| compound | system | functional | distance from the Mo atom to its nearest neighbour, Ga (charge +2) [Å] | distance from the Mo atom to its nearest neighbour, Ga (charge +1) [Å] | distance from the Mo atom to its nearest neighbour, Ga (charge 0) [Å] |
|---|---|---|---|---|---|
| GaP | molybdenum interstitial (Moᵢ) | r²SCAN | 2.52 | 2.49 | 2.48 |